Computed values

DFT-r2SCAN predicts that the (111) tetragonal Cu3AsTe4 surface (space group #121) has a surface energy of 0.33 J/m2.

DFT-r2SCAN predicts that the (210) cubic ReTa surface (space group #221) has a surface energy of 3.81 J/m2.

DFT-r2SCAN predicts that the (11-20) surface of Ba3NiSb2O9 (space group P63/mmc) has a surface energy of 0.96 J/m2.

r²SCAN+rVV10 gives the (110) tetragonal B10F12 surface (space group #88) a surface energy of 0.16 J/m2.

r²SCAN+U predicts that the (-121) triclinic NiAsO3 surface (space group #1) has a surface energy of 0.85 J/m2.

DFT-r2SCAN gives the (113) tetragonal Mo2Ca2SrBa3O12 surface (space group #115) a surface energy of 1.03 J/m2.

DFT-PBEsol gives the (10-11) hexagonal Pt2Si3 surface (space group #194) a surface energy of 1.35 J/m2.

DFT-r2SCAN predicts that the (211) surface of Nb3Al2 (space group P4/mbm) has a surface energy of 2.30 J/m2.

DFT-r2SCAN predicts that the (11-21) hexagonal InMgSc surface (space group #189) has a surface energy of 1.07 J/m2.

DFT-r2SCAN gives the (112) monoclinic W2BaO6 surface (space group #12) a surface energy of 0.74 J/m2.

DFT-r2SCAN gives the (010) surface of LaNi4Si (space group Cmmm) (no spin) a surface energy of 1.71 J/m2.

DFT-r2SCAN predicts that the (411) surface of YNiSn3 (space group Pbcm) (no spin) has a surface energy of 0.86 J/m2.

r²SCAN+U predicts that the (101) tetragonal Cr2Ba2CsF11 surface (space group #139) (remark: may be polar) has a surface energy of 0.55 J/m2.

r²SCAN+rVV10 predicts that the (101) surface of Mg(NH3)2Cl2 (space group Imma) (remark: perhaps lowered by a distortion) has a surface energy of 0.27 J/m2.

DFT-r2SCAN gives the (211) surface of cubic PbZrO3 (space group Pm-3m) (remark: perhaps lowered by a distortion) a surface energy of 0.91 J/m2.

DFT-r2SCAN gives the (310) tetragonal indium monotelluride surface (space group #140) a surface energy of 0.20 J/m2.

r²SCAN+U predicts that the (011) orthorhombic nickel selenate surface (space group #63) has a surface energy of 0.63 J/m2.

r²SCAN+rVV10 predicts that the (10-1) surface of Bi2O2(SO4) (space group C2/c) has a surface energy of 0.62 J/m2.

DFT-r2SCAN predicts that the (100) orthorhombic CaLiN surface (space group #62) has a surface energy of 0.91 J/m2.

DFT-r2SCAN gives the (112) tetragonal Mg2TeSe surface (space group #115) a surface energy of 0.42 J/m2.

DFT-r2SCAN gives the (10-11) T2-Al2MgC2 surface a surface energy of 1.60 J/m2.

r²SCAN+rVV10 gives the (001) orthorhombic CdSr2As2 surface (space group #36) (remark: may be polar) a surface energy of 0.88 J/m2.

DFT-r2SCAN predicts that the (10-12) surface of ScAuGe (space group P63mc) has a surface energy of 1.26 J/m2.

DFT-r2SCAN predicts that the (111) cubic Al8Sb7P surface (space group #216) (remark: may be polar) has a surface energy of 0.80 J/m2.

DFT-r2SCAN predicts that the (331) fluorite-type In2Au surface has a surface energy of 0.67 J/m2.

r²SCAN+D4 gives the (100) surface of C6O3N6 (space group P21) a surface energy of 0.15 J/m2.

DFT-r2SCAN predicts that the (100) half-Heusler RhTiSb surface (remark: may be polar) has a surface energy of 1.95 J/m2.

DFT-r2SCAN predicts that the (010) monoclinic Sc2MnSe2S2 surface (space group #8) has a surface energy of 0.73 J/m2.

r²SCAN+rVV10 predicts that the (113) surface of InAlSb2 (space group P-4m2) has a surface energy of 0.73 J/m2.

DFT-r2SCAN predicts that the (112) D022 Ni3Ta surface (nonmagnetic calculation) has a surface energy of 2.57 J/m2.

DFT-r2SCAN gives the (1-11) monoclinic lanthanum cobaltite surface (space group #15) a surface energy of 1.27 J/m2.

DFT-r2SCAN predicts that the (110) cubic TlNi6Pr12 surface (space group #204) (nonmagnetic calculation) has a surface energy of 0.96 J/m2.